Simulation summary

In<sub>3</sub>P<sub>2</sub>Sb (I-4m2) | DFT-LDA | volume per atom: 27.3 Å³/atom